Calculated properties

## zirconium tin carbide MAX phase
r2SCAN results
calculated density: 7.19 g/cc
signed distance to the hull of all other phases (positive above): -17 meV/atom
cohesive energy Ec: 6.44 eV/atom
total DOS at the Fermi energy: 0.39 per eV per atom
experiment: density = 7.16 g/cm³

## GaCu2Ca2 in Immm, No. 71
r2SCAN results
calculated density: 4.49 g/cc
signed distance to the hull of all other phases (positive above): -7 meV/atom
cohesive energy Ec: 3.26 eV/atom
total DOS at the Fermi energy: 0.42 per eV per atom